Computed values

| Compound | Space group | System | Method | Result |
|---|---|---|---|---|
| GeSi13 | R3m, #160 | +2.4% biaxial strain in the (0001) plane | DFT-PBEsol | volume 21.0 Å³/atom |
| SnReSe4 | P2/m | - | rev-vdW-DF2 | net moment 0.13 μB/atom |
| CoFe | P-3m1, #164 | -1% biaxial strain in the (10-10) plane | MACE-MPA-0 (machine-learned potential) | energy relative to the unstrained cell 1.180 meV/atom; mean in-plane stress, positive in tension -1.671 GPa |
| Li4SrSe2I2 | P4/mmm, #123 | - | PET-OMat-S (machine-learned potential) | volume 28.7 Å³/atom |
| BSb | - | sheet | DFT-PBE | lowest optical phonon at the zone centre (negative if imaginary) 98.36 cm⁻¹ |
| BiSbTe3 | C2/m, #12 | C2/m order with 67% unlike pairs | MACE-MPA-0+D3(BJ) (machine-learned potential) | volume 32.8 Å³/atom |
| MgLa2O4 | I4/mmm | -0.8% biaxial strain in the (001) plane | LDA (VWN) | mean electron mass 0.56 m_e |
| YV2O6 | C2, #5 | - | PBE+U | volume 11.7 Å³/atom |
| cubic perovskite CsCdF3 | - | +1% uniaxial strain along [110] | DFT-PBE | volume 18.9 Å³/atom |
| Cd3Ag5 | Pm, #6 | - | SevenNet-0 (machine-learned potential) | shear modulus (Hill average) 14.35 GPa; Young's modulus (Hill average) 40.53 GPa |
| NaYbSe2 | R-3m, #166 | - | DFT-PBE | lowest optical phonon at the zone centre (negative if imaginary) 102.6 cm⁻¹ |
| GaBP2 | P-4m2, #115 | -3% biaxial strain in the (001) plane | B3LYP | calculated smallest direct gap 2.176 eV |